crystal & space group & system & functional & remark & result \\
\hline
CuSbF6 & P-31c, trigonal & - & r²SCAN+D3(BJ) & - & calculated electronic band gap 0.00 eV \\
YGa3 intermetallic & Pm-3m, cubic & -1% (001) biaxial strain & PET-MAD-S 1.6 (machine-learned potential) & without LO-TO splitting & highest optical phonon frequency at Γ 202 cm^-1 \\